Computed values

HSE06-D3(BJ)//r2SCAN+rVV10 gives the etch step *AlBr + HBr(g) → *AlBr-Br + H (on 1 O), where Br is shared with Al (HBr splitting its H-Br bond; once the site has reacted with 1 HBr) on bare α-Al2O3(1-102) (1.22 nm² cell) a calculated E_gap (thin slab, incl. surface states, before reaction) of 5.42 eV, a pre-reaction highest occupied energy level of the slab with respect to vacuum of -7.56 eV, a pre-reaction lowest unoccupied energy level of the slab with respect to vacuum of -2.14 eV, a calculated thin-slab band gap including surface states after the reaction step and removal of any gaseous product of 5.69 eV, a highest occupied energy level of the slab relative to vacuum after the reaction step and removal of any gaseous product of -7.60 eV and a vacuum-referenced energy of the slab's lowest unoccupied state after reaction and desorption of any volatile product of -1.91 eV.
HSE06-D3(BJ)//r2SCAN+rVV10 gives the reaction Si-H* + Al(NMe2)3 → Si-Al(NMe2)2* + HNMe2 (ligand exchange on a hydrogen-ended surface) on H-terminated Si(100)-(2×1) with one H per dimer atom (1.18 nm² surface cell) (remark: its k-points omit Γ, so the gap may be too wide) a calculated energy gap of the unreacted thin slab including surface states of 2.12 eV, a vacuum-aligned highest occupied eigenvalue of the initial slab of -5.50 eV, a lowest unoccupied energy level of the starting slab with respect to vacuum of -3.38 eV, a calculated gap between the highest occupied and lowest unoccupied levels of the thin slab at the transition state (surface states included) of 2.09 eV, a calculated thin-slab band gap including surface states after the reaction and removal of any gaseous product of 2.13 eV and a highest occupied level of the slab relative to the vacuum level after the reaction and removal of any gaseous product of -5.18 eV.
HSE06-D3(BJ)//r2SCAN+rVV10 gives the etch step (*Ge)GeH2F + HF(g) → *GeH + GeH2F2(g) (HF breaking the last Ge-Ge back bond) on slab of Ge(111) whose top-layer atoms are each capped with one H (1.25 nm² supercell) (remark: its k-points omit Γ, so the gap may be too wide) a calculated E_gap (thin slab, incl. surface states, before reaction) of 1.82 eV, a pre-reaction highest occupied energy level of the slab with respect to vacuum of -5.00 eV, a pre-reaction lowest unoccupied energy level of the slab with respect to vacuum of -3.18 eV, a calculated gap between the highest occupied and lowest unoccupied levels of the thin slab at the TS, including surface states of 1.83 eV, a calculated thin-slab band gap including surface states after the reaction step and removal of any gaseous product of 1.82 eV and a highest occupied energy level of the slab relative to vacuum after the reaction step and removal of any gaseous product of -4.87 eV.
HSE06-D3(BJ)//r2SCAN+rVV10 predicts that the reaction OH* + EtOH → OEt* + H2O (surface group's replacement) on α-cristobalite SiO2(101) with a single-silanol surface concentration of 4.9 × 10¹⁴ cm⁻² (1.63 nm² surface cell) has a calculated energy gap of the unreacted thin slab including surface states of 7.75 eV, a vacuum-aligned highest occupied eigenvalue of the initial slab of -9.19 eV, a lowest unoccupied energy level of the starting slab with respect to vacuum of -1.44 eV, a calculated gap between the highest occupied and lowest unoccupied levels of the thin slab at the transition state (surface states included) of 7.42 eV, a calculated thin-slab band gap including surface states after the reaction and removal of any gaseous product of 7.27 eV and a highest occupied level of the slab relative to the vacuum level after the reaction and removal of any gaseous product of -8.44 eV.
HSE06-D3(BJ)//r2SCAN+rVV10 predicts that the etch step H(g) → H (on the site's own Si), with the surface's N-Si parted (the first reaction of H• near the Si-N back bond (to *NH) of (*N)2(*NH)SiF) on β-Si3N4(0001) (F: 6.0 nm⁻², NH: 6.0 nm⁻²) (1.50 nm² supercell) (remark: one edge is a state of the slab's back; the saddle may be that of another motion) has a calculated gap between the highest occupied and lowest unoccupied levels of the thin slab at the TS, including surface states of 1.07 eV.
HSE06-D3(BJ)//r2SCAN+rVV10 predicts that the etch step (*GeH)(*Si)2Si(OH) + HF(g) + H2O(g) → (*GeH)(*Si)2SiF + H2O(g) + H2O(g) (HF replacing OH, with H2O as the proton's relay) on OH/H-terminated Si0.5Ge0.5(100) (OH on Si and H on Ge in each dimer, alternating sides of the row) (silicon atom with starting bonds of 1.66 Å to oxygen, 2.35 and 2.36 Å to silicon and 2.47 Å to germanium, losing the 1.66 Å bond, 1.22 nm² simulation cell) (remark: its k-points omit Γ, so the gap may be too wide; one random arrangement of the alloy; the saddle covers only part of the step) has a calculated gap between the highest occupied and lowest unoccupied levels of the thin slab at the TS, including surface states of 1.84 eV.
HSE06-D3(BJ)//r2SCAN+rVV10 gives the etch step COF2(g) → COF (near the surface, with no covalent bond to it) + F (on 3 Mo) (COF2 breaking its C-F bond) on monolayer MoS2, with one top S in 16 missing (1.40 nm² cell) (remark: its k-points omit Γ, so the gap may be too wide) a calculated E_gap (thin slab, incl. surface states, before reaction) of 1.68 eV, a pre-reaction highest occupied energy level of the slab with respect to vacuum of -6.28 eV, a pre-reaction lowest unoccupied energy level of the slab with respect to vacuum of -4.60 eV and a calculated electronic band gap of the product-adsorbed thin slab, with surface states included of 0.76 eV.
r2SCAN+rVV10 predicts that the etch step (*NH)2(*O)Si(OH) + HF(g) + NH3(g) → (*NH)2SiF(OH) + *OH + NH3(g) (HF breaking the Si-O back bond, with NH3 as the proton's relay) on amorphous Si2N2O surface bearing 1.7 NH2 groups, 3.4 OH groups and 3.4 NH groups per square nanometer (at the silicon atom that originally has 1.62 and 1.66 Å Si-O bonds and 1.70 and 1.73 Å Si-N bonds, losing the 1.66 Å bond, 1.18 nm² per cell) (remark: its edge-sharing tetrahedra may be unusually reactive; one patch of a glass that a learned potential made; one site of one small amorphous model; the surface is metastable, as it has a lower form) has a calculated thin-slab band gap including surface states after the reaction step and removal of any gaseous product of 4.46 eV.
HSE06-D3(BJ)//r2SCAN+rVV10 gives the reaction B(C2H5)3(g) → B(C2H5)2* + C2H5* (dissociative adsorption; B(C2H5)2 goes to the N atom and C2H5 to the Al atom) at two top atoms that face each other across a trough (bare Al and bare N) on clean AlN(10-10) slab (1.23 nm² surface cell) (remark: its k-points omit Γ, so the gap may be too wide) a calculated energy gap of the unreacted thin slab including surface states of 4.17 eV, a vacuum-aligned highest occupied eigenvalue of the initial slab of -6.33 eV, a lowest unoccupied energy level of the starting slab with respect to vacuum of -2.16 eV, a calculated gap between the highest occupied and lowest unoccupied levels of the thin slab at the transition state (surface states included) of 3.79 eV and a calculated final-state thin-slab band gap (products adsorbed, surface states included) of 3.64 eV.
r2SCAN+rVV10 predicts that the etch step *Ga + *OH + HF(g) + HF(g) → *Ga-F + HF(g) + H2O(g) (HF turning OH into H2O, with a second HF as the proton's relay) on hydroxylated β-Ga2O3(010) with surface densities of 5.8 nm⁻² terminal OH and 5.8 nm⁻² bridging OH (1.37 nm² supercell) has a calculated E_gap (thin slab, incl. surface states, before reaction) of 3.40 eV and a calculated thin-slab band gap including surface states after the reaction step and removal of any gaseous product of 3.29 eV.